crystal & system & functional & remark & result \\
\hline
O at the asymmetric 33.6° grain boundary (-2 -13 5)/(-3 -3 2) (Σ33) in bcc Mo & lowest-energy decoration found, 2.86 solute atoms per nm² & r2SCAN + Landauer transport & this method missed its lab check on pure metals' clean boundaries & RA_doped − RA_clean 0.134 fΩ m²; AR 0.972 fΩ m²; mean electron reflection probability for incidence from the (-2 -13 5) grain 54.5 %; mean electron reflection probability for incidence from the (-3 -3 2) grain 53.8 %; specific Landauer conductance (per unit area) 0.5568 ×10¹⁵ S/m² \\
P at the (11-21)[1-100] symmetric tilt grain boundary in hcp Ru & substitutional at Ru site, 1.19 solute atoms/nm² & r2SCAN + Landauer transport & this method missed its lab check on pure metals' clean boundaries; may not be converged & RA_doped − RA_clean 0.107 fΩ m²; AR 0.503 fΩ m²; R̄ 44.1 %; specific Landauer conductance (per unit area) 0.8757 ×10¹⁵ S/m² \\
interstitial S at the asymmetric 52.2° grain boundary (3 -4 0)/(2 -11 10) (Σ75) in fcc Cu & site ranked 21 of 62 from the most stable by a learned potential, 1.04 solute atoms per nm² & LAK + Landauer transport & the same calculation in r2SCAN missed its lab check on pure metals' clean boundaries; the solute changed the boundary's structure & RA_doped − RA_clean 0.115 fΩ m²; AR 0.317 fΩ m²; R̄ 27.0 %; specific Landauer conductance (per unit area) 0.8517 ×10¹⁵ S/m² \\